r2SCAN-D4//ωB97X-D3(BJ) predicts that the gas-phase abstraction Rh(MeCp)(chd) + H → Rh(cyclo[C(CH2)CHCHCHCH])(chd) + H2 (chd: 1,3-cyclohexadiene) (remark: the same calculation in ωB97M-V missed its lab check on transition metals' reaction enthalpies) has a heat of reaction ΔH at 298 K of -68.9 kJ/mol. ωB97M(2)//PBE0-D3(BJ) predicts that the gas-phase reaction B(OMe)3 + H2S → B(OMe)2(SH) + MeOH (remark: not checked against measurements) has a heat of reaction at 298 K (ΔH, negative if exothermic) of 68.2 kJ/mol. PBE0-D3(BJ) predicts that the gas-phase reaction Hf(OMe)4 + H2O → Hf(OH)(OMe)3 + MeOH (remark: not checked against measurements) has a heat of reaction at 298 K (ΔH, negative if exothermic) of 9.2 kJ/mol and a ΔS_rxn at 298 K and 1 bar of 49 J/(mol K). PW6B95-D3(BJ)//ωB97X-D3(BJ) gives the gas-phase reaction HfCl4 + C6H5OH → Hf(OC6H5)Cl3 + HCl (second reactant: a molecular model of a phenolic hydroxyl; surface modeled: an oxidised carbon mask, or a resist) (remark: not checked against measurements) a heat of reaction ΔH at 298 K of 2.0 kJ/mol. r2SCAN-D4//ωB97X-D3(BJ) predicts that the MoO2F2 + SiH3N(CH3)2 → MoO2(N(CH3)2)F + SiH3F metathesis in the gas phase (remark: not checked against measurements) has a heat of reaction ΔH at 298 K of -62.2 kJ/mol. PW6B95-D3(BJ)//ωB97X-D3(BJ) gives the gas-phase reaction MoO2Br2 + SiH(NH2)3 → MoH(O)(OSi(NH2)3)Br2 (second reactant: a molecular model of a hydride on nitride; surface modeled: silicon nitride) (remark: not checked against measurements; the new group bends back onto the metal, which a surface may not allow) a heat of reaction ΔH at 298 K of -113.1 kJ/mol. PBE0-D3(BJ)//ωB97X-D3(BJ) predicts that the HfI3 + SiH3I abstraction channel of the gas-phase HfI4 + SiH3 reaction (remark: the same calculation in ωB97M-V missed its lab check on transition metals' reaction enthalpies; strong spin-orbit coupling is left out) has a heat of reaction ΔH at 298 K of 43.8 kJ/mol. ωB97M(2)//PBE0-D3(BJ) gives the gas-phase reaction Cu(NEtMe) → CuH + MeN=CHMe (remark: not checked against measurements) a heat of reaction at 298 K (ΔH, negative if exothermic) of 56.6 kJ/mol. PBE0-D3(BJ)//ωB97X-D3(BJ) gives the gas-phase reaction H2O + cyclo[OSiH2OSiH2] → HOSiH2OSiH2OH (second reactant: a molecular model of a siloxane ring of two Si; surface modeled: silica) (remark: not checked against measurements) a heat of reaction ΔH at 298 K of -121.8 kJ/mol. ωB97M-V//PBE0-D3(BJ) gives the gas-phase reaction Mo(NMe2)5 → MoH(NMe2)4 + MeN=CH2 (remark: not checked against measurements) a heat of reaction at 298 K (ΔH, negative if exothermic) of 114.6 kJ/mol, a free energy change ΔG for the reaction at 298 K, 1 bar of 56 kJ/mol, a free energy change ΔG for the reaction at 500 K, 1 bar of 15 kJ/mol and a free energy change ΔG for the reaction at 700 K, 1 bar of -24 kJ/mol. ωB97M-V//PBE0-D3(BJ) gives the gas-phase reaction SiMe2(OMe)2 + H2O → SiMe(OH)(OMe)2 + CH4 a heat of reaction at 298 K (ΔH, negative if exothermic) of -112.0 kJ/mol, a free energy change ΔG for the reaction at 298 K, 1 bar of -111 kJ/mol, a free energy change ΔG for the reaction at 500 K, 1 bar of -110 kJ/mol and a free energy change ΔG for the reaction at 700 K, 1 bar of -108 kJ/mol. RPBE//PBE0-D3(BJ) predicts that the gas-phase reaction Ti(N(CH3)2)2Cl2 → Ti(N(CH3)2)Cl2 + N(CH3)2 (remark: not checked against measurements) has a ΔH_rxn at 298 K of 273.8 kJ/mol. r2SCAN-D4//PBE0-D3(BJ) predicts that the gas-phase reaction SnMe3(NHiPr) → SnHMe3 + HN=CMe2 (remark: not checked against measurements) has a heat of reaction at 298 K (ΔH, negative if exothermic) of 76.5 kJ/mol. PBE0-D3(BJ) predicts that the gas-phase reaction Zr(nPr)Cl3 → ZrHCl3 + propene (remark: not checked against measurements) has a heat of reaction at 298 K (ΔH, negative if exothermic) of 143.8 kJ/mol and a ΔS_rxn at 298 K and 1 bar of 160 J/(mol K). r2SCAN+rVV10//PBE0-D3(BJ) predicts that the gas-phase reaction HfCp2Cl2 → HfCp2Cl + Cl (remark: not checked against measurements) has a ΔH_rxn at 298 K of 447.7 kJ/mol. CCSD(T)//PBE0-D3(BJ) predicts that the gas-phase reaction P(OiPr)3 → PH(OiPr)2 + Me2CO (remark: not checked against measurements) has a heat of reaction at 298 K (ΔH, negative if exothermic) of 125.8 kJ/mol. ωB97M-V//PBE0-D3(BJ) predicts that the gas-phase reaction CH3CH2OH → CH2OH + CH3 (remark: not checked against measurements) has a ΔH_rxn at 298 K of 363.2 kJ/mol. r2SCAN-D4//ωB97X-D3(BJ) gives the gas-phase protolysis HfCl4 + HCOOH → Hf(HCOO)Cl3 + HCl (remark: the same calculation in ωB97M-V missed its lab check on transition metals' reaction enthalpies) a heat of reaction ΔH at 298 K of -2.6 kJ/mol. CCSD(T)//PBE0-D3(BJ) predicts that the gas-phase reaction SiH3Br → SiHBr + H2 (remark: not checked against measurements) has a ΔH_rxn at 298 K of 192.0 kJ/mol. r2SCAN-D4//ωB97X-D3(BJ) predicts that the gas-phase ligand exchange MoH2Cp2 + BCl3 → MoHCp2Cl + BHCl2 (remark: not checked against measurements) has a heat of reaction ΔH at 298 K of 14.1 kJ/mol. PW6B95-D3(BJ)//ωB97X-D3(BJ) gives the gas-phase ligand exchange MoF5 + Al(CH3)2Cl → MoClF4 + Al(CH3)2F (remark: not checked against measurements) a heat of reaction ΔH at 298 K of -30.0 kJ/mol. ωB97M(2)//PBE0-D3(BJ) predicts that the gas-phase reaction TiF4 + H2S → TiF3(SH) + HF (remark: not checked against measurements) has a heat of reaction at 298 K (ΔH, negative if exothermic) of 85.2 kJ/mol. PBE0-D3(BJ)//ωB97X-D3(BJ) gives the gas-phase protolysis Rh(acac)(cod) + N2H4 → Rh(NH2NH)(cod) + Hacac (Hacac: acetylacetone (enol), acac: acetylacetonate, cod: 1,5-cyclooctadiene) (remark: the same calculation in ωB97M-V missed its lab check on transition metals' reaction enthalpies) a heat of reaction ΔH at 298 K of 92.0 kJ/mol. ωB97M-V//PBE0-D3(BJ) gives the gas-phase reaction Al(C2H5)2(MeCp) → AlH(C2H5)(MeCp) + C2H4 (remark: this method missed its lab check) a ΔH_rxn at 298 K of 113.8 kJ/mol.